Simulation summary

A nanosheet of molybdenum disulfide (+0.8% in-plane uniaxial strain perpendicular to the shortest lattice vector) was studied in GLLB-SC, where its theoretical band gap equals 2.40 eV.

Pb2ZrSnO6 (P4mm) was studied in HSE06, where its theoretical band gap equals 3.47 eV.

Within HSE06, the yttrium scandium indium nitride YSc2In2N5 (Imm2, No. 44) is found to have a theoretical band gap of 2.32 eV.

Within rev-vdW-DF2, Ag4Cu3Al3 (Amm2) (at 10 GPa) is found to have a theoretical band gap of 0.00 eV.